Simulation summary

* carbon (#227), Ag at a substitutional site, charge +1, spin 1, about C3v symmetry: DD-PBE0 on HSE06 geometries total spin population on the Ag atoms 0.31 electrons, total spin population on the C atoms 1.69 electrons
* gaseous NbCl5(NCMe), name: (acetonitrile)pentachloroniobium: PBE0-D3(BJ)//ωB97X-D3(BJ) (remark: not checked against measurements) vertical ionisation energy (VIE) 9.81 eV, AIE 9.16 eV, EA_vert 2.25 eV, vertical electron detachment energy of the weakly bound anionic fragment complex 3.75 eV
* alpha-Al2O3 (R-3c), F on O's site next to interstitial H, net spin 1 μB at charge -1 and 0 μB at charge -2, in a metastable form at charge -1: HISS (remark: one charge is never the lowest (negative U); it has rearranged away from the named sites; such barriers missed their lab check, and real ones can be far lower) classical barrier for electron capture at charge state -1 (configuration-coordinate diagram) 0.07 eV, Marcus barrier height for electron trapping at the defect with charge -1 0.06 eV
* a-Ga-Zn-O (cation ratio Ga:Zn = 1:5), O atom (bonded to 1 Ga and 2 Zn at 1.79 to 2.00 Å), defect-free, quenched sample 4: r2SCAN with semicore states (remark: such values missed their lab check; a learned potential made the glass) ¹⁷O quadrupole coupling C_Q (eQV_zz/h) 5.17 MHz
* β-Si3N4(0001) terminated with 6.0 NH2 and 6.0 NH groups per nm², reaction N-Zr(C5H5)(NMe2)2* + N2H4 → N-Zr(C5H5)(NMe2)(NHNH2)* + HNMe2 (co-reactant's ligand exchange; following N-H* + ZrCp(NMe2)3 → N-Zr(C5H5)(NMe2)2* + HNMe2; the grafted Zr is bonded to one NH of the surface), 1.50 nm² cell: RPBE//r2SCAN+rVV10 (remark: r2SCAN+rVV10 missed its lab check on barriers) Ea (from the adsorbed state) 1.04 eV, energy of the activated complex with the isolated reactants taken as zero 1.10 eV, backward activation energy from the adsorbed product complex 0.49 eV, maximum rise in energy from any state to a later one on the full reaction and desorption profile 1.10 eV
* aqueous [Ge(OH)5]⁻ + C3H6O3 ⇌ [Ge(C3H4O3)(OH)3]⁻ + 2 H2O, ligand, in any protonation state: L-lactate: PBE0-D3(BJ)/SMD//B3LYP-D4 with no outer waters (remark: not checked against measurements, and ωB97M-V/SMD's mean absolute error on binding constants is 9.3 log units) log_10 K (25 °C) 11.8
* pristine monoclinic HfO2(-111), C atom (in C2H6N; bonded to 3 H and N; one of 2 alike) of the adsorbed product of the step SiH(NMe2)3 → SiH(NMe2)2* + NMe2*, coverage 0.76 per nm²: HSE06 ΔSCF on r2SCAN+rVV10 geometries (remark: its lab check passed, but had no case like this; the product may have lower forms) C 1s binding energy (referenced to the vacuum level of the adsorbate-free surface, calibrated to one measured line) 290.04 eV
* metathesis reaction Mo(CH3)3F3 + Al(CH3)3 → Mo(CH3)4F2 + Al(CH3)2F in the gas phase: r2SCAN-D4//ωB97X-D3(BJ) (remark: not checked against measurements) heat of reaction ΔH at 298 K -65.3 kJ/mol
* molybdenum (#229), ordered substitutional alloy with Ag occupying 1/16 of the Mo sites, neutral Mo15Ag cell of symmetry Pm-3m, in tension along [100], other stresses relaxed: DFT-r2SCAN energy relative to the unstrained structure at 12.5% tensile strain 175.3 meV atom⁻¹, energy relative to the unstrained structure at 13.8% tensile strain 201.1 meV atom⁻¹, energy relative to the unstrained structure at 15% tensile strain 226.0 meV atom⁻¹
* amorphous 2:3:1 indium-gallium-zinc oxide, O atom (bonded to 2 In and 1 Ga; 2.87 Å from the defect) at an O vacancy (charge +2; the missing O was bonded to 1 In, 2 Ga and 1 Zn; nearest metals Zn at 2.2 Å, Ga at 2.3 Å, Ga at 2.3 Å, In at 2.5 Å and Ga at 3.3 Å): DFT-r2SCAN (remark: such values missed their lab check; a learned potential made the glass; includes a lasting rearrangement of the glass) ¹⁷O quadrupole coupling C_Q (eQV_zz/h) 4.48 MHz, asymmetry parameter η of the electric field gradient tensor 0.49
* α-quartz SiO2 (0001) carrying 9.7 F/nm² and an adsorbed HF coverage of 4.2 per nm², removal of one surface atom as SiF4(g), 1.44 nm² cell: r2SCAN+rVV10 (remark: not checked against measurements; a rebuilt layer, which a real surface needn't reach; an upper bound) lowest removal energy found among the sites, with any ligands supplied by the surface 0.67 eV
* a-CaMgSi2O6, reaction Si-O + NH3 → Si-NH2 + H-O of one molecule with one Si-O bond, at one 1.65 Å bond picked for a low product, with the attacked Si bonded to 4 O, and the leaving O to 1 Si and 2 Mg at angles of 113° and 125° to the bond: PBE0-D3(BJ) on r2SCAN+rVV10 geometries (remark: a learned potential made the glass) theoretical supercell bandgap at the Γ point prior to insertion of the molecule 6.39 eV, theoretical Γ–Γ gap of the periodic cell at the reactant-complex geometry 6.33 eV, theoretical Eg (Γ point, TS) 5.47 eV, theoretical Γ–Γ gap of the periodic cell in the product configuration 6.59 eV
* clean 2×1-reconstructed Si(001) surface, band of the Ge-Si stretch of SiH bonded to two Cl and Ge (one mode per cell) at the reacting site after the step SiH2Cl2(g) → SiHCl2* + H* (at the two atoms of one dimer (bare Ge and bare Ge)), 2.4 nm² cell: DFT-PBEsol (remark: not checked against measurements; the product may have lower forms; rough, from few k-points) integrated IR absorption intensity per cell, summed over both in-plane polarisations 1.6 km/mol
* GaN(10-10) fully covered with Ga-NH2 and N-H groups (one NH2 per top Ga, one H per top N), N atom (in H3N2; bonded to H and N, and to Ga of the surface; accepting an H bond from N) of the adsorbed product of the step NH2* + N2H4 → NHNH2* + NH3, coverage 1.01 per nm²: r2SCAN ΔSCF on r2SCAN+rVV10 geometries (remark: not checked against measurements; the product may have lower forms) N 1s core-level shift (CLS) from the line of N with bonds to 2 H and to N in gas-phase N2H4 -3.18 eV, initial-state N 1s CLS vs. N with 2 H and one N as nearest neighbors in N2H4 vapor -0.55 eV, relaxation contribution to the N 1s chemical shift, referenced to nitrogen bonded to 2 H and one N in the free N2H4 molecule -2.63 eV
* low-density amorphous InGaZnO4 (mass density 5.24 g/cm³) containing an H_i defect, 168-atom sample no. 5: HISS + transition-state theory with r2SCAN prefactors (remark: a learned potential made the glass; the activation energy is too high, to judge by measurements) log₁₀(D / cm² s⁻¹) in charge state +1 at 100 °C -17.3, log₁₀(D / cm² s⁻¹) in charge state +1 at 200 °C -13.8, log₁₀(D / cm² s⁻¹) in charge state +1 at 300 °C -11.6, log₁₀(D / cm² s⁻¹) in charge state +1 at 400 °C -10.1
* hafnium disilicide (#63), freestanding nanowire (growth direction [001], diameter 1.3 nm), 30 atoms per repeat, as Hf10Si20: PBEsol + non-self-consistent spin-orbit coupling on rescaled r2SCAN geometries electronic density of states at the Fermi energy, N(EF) 0.400 states/(eV atom)
* H-free amorphous silicon oxycarbide (9% C) with one extra Ge atom, charge 0, mean over cells: DFT-r2SCAN (remark: the glass is a bond-switching model) Ge Bader charge, transition-state configuration of migration 0.68 e, total magnetization at the diffusion saddle point 0.0 μ_B, first-neighbor distance of Ge at the saddle point for migration 1.96 Å, strain energy of the glass at the transition state of migration 4.01 eV
* splitting of surface-bound SiHCl3 into adsorbed SiCl3 and one hydrogen adatom on the silicon-terminated (112) face of tetragonal WSi2 precovered with 8.0 chlorine atoms per square nanometer, 1.24 nm² cell: harmonic transition-state theory on RPBE//rev-vdW-DF2 (remark: the surface itself rearranges; the layer rearranges into a lower form than its reference; counts from the reactant's rearranged layer; the top may be too high, as its layer is in a higher form than the reactant's; may include a further rebuilding of the surface; may be too fast, as any rise to the separated fragments isn't counted; the reactant is unbound in this method, so this means little) base-10 logarithm of the forward reaction rate constant in s⁻¹ at 200 °C -31.6, base-10 logarithm of the forward reaction rate constant in s⁻¹ at 300 °C -24.0, base-10 logarithm of the forward reaction rate constant in s⁻¹ at 400 °C -18.6
* interfacial N dangling bond backed by two Si and one Ga, with H added, in Si3N4 on the polar faces of Al0.25Ga0.75N, 1.4 Å into the amorphous Si3N4 from interface 1, the metal face, (0001), of Al0.25Ga0.75N against Si3N4: TASK (remark: one site in one model; one charge is only metastable; the glass itself may hold the carrier; a lower structure may be missing; involves a charge at which the stack's own anions bond to each other; the defect moves or rebonds away from this site; the carrier is trapped on other atoms nearby; the same calculation in HSE06 missed its lab check) thermodynamic charge-state transition energy (+2/+1) from the valence band top of Al0.25Ga0.75N -0.08 eV
* SiCl3CH3* dissociation into CH3* and SiCl3* on the Si/Ti-terminated Ti5Si3(0001) surface: rev-vdW-DF2 (remark: this method missed its lab check; the program warned about an electronic state; only an estimate, as no saddle converged) forward barrier Ea,fwd, referenced to the adsorbed reactant 0.22 eV, Ea,app (from the gas-phase reactant) -0.82 eV
* a-In-Ga-O (cation ratio In:Ga = 1:5), O atom (neighbours Ga at 1.88 Å (which has 4 O), Ga at 1.90 Å (5 O), Ga at 1.91 Å (5 O)), defect-free, quenched sample 8, 1 eV broadening, energy scale calibrated to ZnO's measured peak: LAK with a full core hole on r2SCAN geometries (remark: not checked against measurements; a learned potential made the glass) O K-edge absorption cross section at the 1st of 3 peaks 1.49 Mb, absolute height of the 2nd of 3 peaks in the oxygen K-edge absorption spectrum 0.75 Mb, O K-edge XAS peak height (absolute cross section, 3rd of 3 peaks) 0.54 Mb
* gaseous GeHBr2, name: dibromogermyl radical: binary-encounter-Bethe (BEB) theory on G0W0 levels//ωB97X-D3(BJ) (remark: not checked against measurements) total cross section for ionization by electron impact at 70 eV 12.6 Å², total cross section for ionization by electron impact at 100 eV 11.6 Å², total cross section for ionization by electron impact at 200 eV 8.49 Å², total cross section for ionization by electron impact at 500 eV 4.68 Å², total cross section for ionization by electron impact at 1000 eV 2.76 Å²
* an O vacancy near the interface of amorphous SiO2 on monolayer MoS2, 5.5 Å into the amorphous SiO2 from interface 2, at a site bonded to 2 Si: TASK (remark: one site in one model; not converged with the cell's size; the same calculation in HSE06 missed its lab check) U_eff = E(q+1) + E(q−1) − 2E(q) at q = +1 -1.53 eV
* SiC (P63mc), interstitial Li at the single Shockley stacking fault (3,1) on (0001), 4H polytype, Zhdanov numbers counted towards the Si face, charge +1: HSE06 on r2SCAN geometries (remark: not checked against measurements) guest–fault segregation energy from the favourable side of the polar fault, lowest site near its centre, negative if bound 0.010 eV